Task: estimate the optB86b-vdW result for parallel bilayer of ZnBr2 in the CdI2 structure on SnSe2, stacking AbC–AbC (atomic planes listed from the bottom, A/B/C for anions, layers strained to share one in-plane unit cell) (remark: not checked against measurements).
Answer: valence band maximum relative to the vacuum above -5.900 eV and conduction band minimum relative to the vacuum above -5.213 eV

Q: What does HSE06 hybrid DFT give for near-interface N vacancy in SiO2/GaN(1-100) (0.5 Å from interface 1 on the GaN side, at a site with 3 Ga and 1 Si nearest neighbours) (remark: one site in one model; one charge is only metastable; this method missed its lab check)?
A: The transition level above valence band of GaN (-1/-2) is 4.13 eV, the transition level below conduction band of GaN (-1/-2) is -0.92 eV, the transition level above valence band of amorphous SiO2 (-1/-2) is 5.03 eV, the transition level below conduction band of amorphous SiO2 (-1/-2) is 2.45 eV, the transition level above valence band of GaN (-2/-3) is 4.66 eV and the transition level below conduction band of GaN (-2/-3) is -1.45 eV.

Task: estimate the ωB97M-V/SMD//B3LYP-D4 result for aqueous Si-B bond cleavage of SiH2(OH)-BH3⁻ (boron-doped silicon cluster model) by NH2O⁻ (with 3 extra water molecules treated explicitly, 1 mol L⁻¹ etchant, direct pathway involving no adduct) (remark: this method missed its lab check; continuum solvation is poor at so high a charge).
Answer: gas-phase electronic part of the Gibbs energy barrier at 25 °C 340.6 kJ/mol, continuum solvation part of the Gibbs energy barrier at 25 °C -270.8 kJ/mol, zero-point part of the Gibbs energy barrier at 25 °C 4.7 kJ/mol, thermal enthalpy part of the Gibbs energy barrier at 25 °C -3.7 kJ/mol and entropic (-TΔS) part of the Gibbs energy barrier at 25 °C 57.0 kJ/mol

Task: estimate the DFT (PBEsol) result for diffusion of the pair of substitutional Mo and a vacancy on Al sites along the Σ3 (111)[1-10] symmetric tilt grain boundary in CsCl-type IrAl (remark: not checked against measurements; not relaxed in its magnetic state).
Answer: segregation energy from the same defect in bulk IrAl (negative if bound) -0.83 eV

Q: What does ωB97M-V/C-PCM//B3LYP-D4 give for aqueous W-O scission with F⁻ as the etching species (WO2(OH)-OWO2OH cluster for WO3) (4 additional explicit water molecules, 1 M etchant, pathway in which the metal first binds the incoming group) (remark: this method missed its lab check; the change with temperature is unreliable; the metal has fewer neighbors than in many solids, so may react far more easily than its film; the metal may hold too few waters; ωB97M-V's barriers on metals are below measured ones; forms with a further bridge, which can be much lower, were left out)?
A: The log10 of the Eyring rate per bond in s⁻¹ (80 °C, 1 mol/L of etchant) is 4.5.

Q: What does HSE06+D3(BJ)//r2SCAN+rVV10 give for a single Ru_ad on Si(111) with all top-layer Si atoms singly H-terminated (reactive adsorption included) (remark: the same calculation in r2SCAN+rVV10 missed its lab check; an atom lies within the surface; it reacts with the surface, and a lower structure may well be missing)?
A: The binding energy against the free atom (positive if bound) is 4.54 eV.

Q: What does DD-PBE0 on HSE06 geometries give for the C–Zr complex (C_N–Zr_Al) in aluminum nitride AlN (q = +1, S = 1/2, approximately C_3v symmetry)?
A: The net spin on all the Al atoms is 0.03 electrons, the net spin on all the C atoms is 0.65 electrons, the net spin on all the N atoms is 0.18 electrons and the net spin on all the Zr atoms is 0.14 electrons.

Task: estimate the LDA on PBEsol geometries result for ruthenium atoms randomly occupying aluminum lattice sites in Ru-Al compound Ru2Al3 (I4/mmm) (starting from ferromagnetic order, with defects on 5% of aluminum positions, or 3.0 out of 100 sites in the crystal) (remark: relaxed without spin).
Answer: density of states at the Fermi level 0.40 states/(eV atom)